Calculated properties

Ag3In (space group I4/mmm, tetragonal)
functional: r2SCAN meta-GGA
calculated band gap: 0.00 eV

W2MoSe6 (space group P-6m2)
functional: GW (G0W0 from r2SCAN)
calculated band gap: 1.50 eV

FeMg10O11 (space group P-1, triclinic)
functional: HSE06 hybrid DFT
calculated band gap: 3.74 eV

Si2Se (space group Cmcm)
functional: HSE06 hybrid DFT
calculated band gap: 0.50 eV